| Formula | Symmetry | System | Method | Computed bandgap energy [eV] |
|---|---|---|---|---|
| Rb<sub>4</sub>Au<sub>2</sub>O(010) slab | C2/m, #12 | 6.5 Å film | PBEsol | 1.26 |
| Sr<sub>4</sub>Te<sub>3</sub>(10-11) slab | R-3m, #166 | 11.9 Å film | vdW-DF-cx | 0.00 |